Formula & Symmetry & Case & Theory & Remark & Result \\
\hline
Ge3Si2 & I41/amd & (001) surface, 13.9 Å film, hydrogen-capped & HSE & - & computed minimum direct band gap 1.560 eV \\
YScN2 & R3m & neutral Sc vacancy (site 2 of 4), 48-atom cell & LDA & doubtful & total magnetic moment per cell 0.950 μ_B \\